rev-vdW-DF2 run on α-cristobalite SiO2(101) with a single-silanol density of 4.9 nm⁻², band of the Si-O stretch of OH bonded to Si (mixed with the bend of OH bonded to Si; motion of the slab's own bonds; 6 modes per cell) at the reacting site before the step O-H* + SiMe2(NMe2)2 → O-SiMe(NMe2)2* + CH4, in-plane cell area of 1.6 nm² (remark: such values missed their lab check in r2SCAN+rVV10) finished: intensity-weighted band center in the harmonic approximation = 895 cm-1